Within r²SCAN, Ba3La2Ti2Nb2O15 [P-3m1] is found to have a heat of formation of -3.38 eV per atom. BaCuSF [P4/nmm, tetragonal] was studied in r²SCAN, where its heat of formation equals -2.28 eV per atom. Within r²SCAN, Ag2BeGeS4 [I-4] is found to have a heat of formation of -0.53 eV per atom. Within r²SCAN, Cs2Rb4O [I4/mmm, tetragonal] is found to have a heat of formation of -0.45 eV per atom.